DFT results

At the GGA-PBE level, a neutral Se vacancy in orthorhombic Hg2Zn2S3Se [Pmm2, no. 25] (32-atom supercell, referenced to the pure elements) shows a defect formation enthalpy ΔHf of 1.49 eV.

At the PBE0@PBE level, cubic cadmium fluoride (111) (15.9-Å-thick slab) shows a valence band maximum below the vacuum level of 10.39 eV. Measurements on CdF2 (Fm-3m) find an ionisation energy of 11.7 eV (photoemission threshold, Ar-sputtered and annealed surface, UPS).